* an N dangling bond (backed by two Si and one Ga) near the interface of Si3N4 on the polar faces of Al0.25Ga0.75N, 1.4 Å into the amorphous Si3N4 from interface 1, the metal face, (0001), of Al0.25Ga0.75N against Si3N4: HISS (remark: one site in one model; the glass itself may hold the carrier; the carrier is trapped on other atoms nearby; the same calculation in HSE06 missed its lab check) ε(+1/0) − E_VBM, Al₀.₂₅Ga₀.₇₅N 0.67 eV
* Al vacancy near the interface of SiO₂ deposited on the polar faces of Al₀.₂₅Ga₀.₇₅N, 0.6 Å into the Al0.25Ga0.75N from interface 1, the metal face, (0001), of Al0.25Ga0.75N against SiO2, at a site bonded to 3 N + 1 O: TASK (remark: one site in one model; the same calculation in HSE06 missed its lab check) ε(-1/-2) − E_VBM, Al₀.₂₅Ga₀.₇₅N 1.42 eV, ε(-2/-3) − E_VBM, Al₀.₂₅Ga₀.₇₅N 2.25 eV
* N vacancy decorated with 2 H atoms in the interfacial region of Al₂O₃ on Al₀.₂₅Ga₀.₇₅N(0001), 1.5 Å into the Al0.25Ga0.75N from interface 1, the Ga face, (0001), of Al0.25Ga0.75N against Al2O3: HISS (remark: one site in one model; its depth differs with its charge; the same calculation in HSE06 missed its lab check) ε(+3/+1) − E_VBM, Al₀.₂₅Ga₀.₇₅N 2.62 eV